Calculated properties

PBE gives Sb2S2Te in #139 (at 1.5 GPa) (remark: doubtful) a DOS within ~0.2 eV of E_F of 0.131 states/eV per atom.
LDA predicts that the chromium molybdenum carbide CrMoC2 in #166 (-2% biaxial strain in the (0001) plane) has a DOS within ~0.2 eV of E_F of 0.580 states/eV per atom, a ⟨v_F⟩ of 3.378 10⁵ m/s, a near-E_F spin polarization of 38.72 % and a largest local magnetic moment (spin contribution) of 1.871 Bohr magnetons.
WC predicts that the iridium cobalt silicide IrCoSi2 in #31 (on the lattice of IrPtSi2) has a DOS within ~0.2 eV of E_F of 0.800 states/eV per atom.
PBE gives the Co-Ag compound Co2Ag3 in #166 a DOS within ~0.2 eV of E_F of 0.914 states/eV per atom, a near-E_F spin polarization of -68.72 % and a largest local magnetic moment (spin contribution) of 1.831 Bohr magnetons.
r2SCAN gives Mn in Im-3m a DOS within ~0.2 eV of E_F of 1.831 states/eV per atom, a ⟨v_F⟩ of 3.677 10⁵ m/s, a Voigt–Reuss–Hill shear modulus of 94.31 GPa, a VRH Young's modulus of 256.6 GPa, an elastic stiffness coefficient c11 of 377.1 GPa and an elastic stiffness coefficient c12 of 270.9 GPa. Measurements on Mn (complex cubic, I-43m) find a Young's modulus of 191 GPa (polycrystal). Measurements on Mn (α, I-43m) find a shear modulus of 79.5 GPa.
PBEsol predicts that Fe3CoNi3 in Cm has a DOS within ~0.2 eV of E_F of 0.997 states/eV per atom, a near-E_F spin polarization of -58.10 % and a largest local magnetic moment (spin contribution) of 2.527 Bohr magnetons.
PBEsol predicts that the Fe-Pt-Ni compound FePtNi6 in #123 has a DOS within ~0.2 eV of E_F of 1.230 states/eV per atom, a near-E_F spin polarization of -62.02 %, a Voigt–Reuss–Hill shear modulus of 104.1 GPa, a VRH Young's modulus of 271.8 GPa, an elastic stiffness coefficient c11 of 319.9 GPa and an elastic stiffness coefficient c12 of 191.9 GPa.
LDA predicts that the Lu-Cu compound LuCu5 in #216 (+2% biaxial strain in the (001) plane, other dimensions held) has a DOS within ~0.2 eV of E_F of 0.555 states/eV per atom.
r2SCAN predicts that the Mn-Fe-Ni compound MnFeNi in #156 (-1.5% uniaxial strain along [0001]) has a DOS within ~0.2 eV of E_F of 1.181 states/eV per atom and a ⟨v_F⟩ of 2.946 10⁵ m/s.
PBEsol predicts that the W-Ta compound W2Ta in #69 has a DOS within ~0.2 eV of E_F of 0.439 states/eV per atom and a ⟨v_F⟩ of 7.836 10⁵ m/s.
PBE predicts that Sr3Ca3Au2ZnHg in #38 (+2.4% biaxial strain in the (001) plane) (remark: doubtful) has a DOS within ~0.2 eV of E_F of 0.626 states/eV per atom.
PBE gives CoPtPd2Si4 in Pm (+0.75% uniaxial strain along [001]) a DOS within ~0.2 eV of E_F of 0.271 states/eV per atom, an energy relative to the unstrained structure of 0.421 meV/atom and an applied uniaxial stress (σ > 0 for tension) of 1.240 GPa.
rev-vdW-DF2 gives PbFeCO2 in #123 a DOS within ~0.2 eV of E_F of 0.424 states/eV per atom, a near-E_F spin polarization of -35.18 % and a largest local magnetic moment (spin contribution) of 1.948 Bohr magnetons.
PBEsol gives the vanadium tungsten carbide VWC in #31 (-1.6% uniaxial strain along [100]) a DOS within ~0.2 eV of E_F of 0.516 states/eV per atom, an energy relative to the unstrained structure of 3.905 meV/atom and an applied uniaxial stress (σ > 0 for tension) of -6.741 GPa.
PBEsol predicts that the hafnium zirconium titanium nitride HfZrTiN3 in #156 (+1% biaxial strain in the (0001) plane) has a DOS within ~0.2 eV of E_F of 0.344 states/eV per atom, an energy relative to the unstrained structure of 3.058 meV/atom and a mean biaxial stress (tension positive) of 4.644 GPa.
PBEsol predicts that the strontium silver silicide SrAg2Si2 in #139 has a DOS within ~0.2 eV of E_F of 0.292 states/eV per atom.
LDA predicts that a sheet of VSSe (+1% biaxial strain in its plane) has a DOS within ~0.2 eV of E_F of 0.769 states/eV per atom and a largest local magnetic moment (spin contribution) of 0.000 Bohr magnetons.
PBE predicts that In2O in Pn-3m has a DOS within ~0.2 eV of E_F of 0.552 states/eV per atom, an elastic stiffness coefficient c11 of 56.58 GPa, an elastic stiffness coefficient c12 of 35.73 GPa and an elastic stiffness coefficient c44 of -10.45 GPa.
TPSS predicts that the titanium molybdenum nitride TiMoN in #156 has a DOS within ~0.2 eV of E_F of 0.426 states/eV per atom and a ⟨v_F⟩ of 4.825 10⁵ m/s.
PBE+SOC predicts that the zirconium molybdenum nitride ZrMoN2 in #164 (+2% uniaxial strain along [1-100]) has a DOS within ~0.2 eV of E_F of 0.353 states/eV per atom and a ⟨v_F⟩ of 3.219 10⁵ m/s.
PBEsol gives A15 V3Sn a DOS within ~0.2 eV of E_F of 1.510 states/eV per atom.
PBEsol predicts that the titanium bismuth ruthenium oxide TiBiRu2O6 in #146 has a DOS within ~0.2 eV of E_F of 0.523 states/eV per atom, a near-E_F spin polarization of -57.82 % and a largest local magnetic moment (spin contribution) of 0.470 Bohr magnetons.
TPSS predicts that the Ni-Cu compound Ni2Cu in #139 (+2% biaxial strain in the (001) plane) has a DOS within ~0.2 eV of E_F of 1.302 states/eV per atom, a ⟨v_F⟩ of 2.404 10⁵ m/s, a near-E_F spin polarization of -70.26 % and a largest local magnetic moment (spin contribution) of 0.482 Bohr magnetons.
SCAN gives Ti2SiGe in #51 (+2% biaxial strain in the (010) plane, other dimensions held) a DOS within ~0.2 eV of E_F of 0.426 states/eV per atom, an energy relative to the unstrained structure of 11.27 meV/atom and a mean biaxial stress (tension positive) of 5.065 GPa.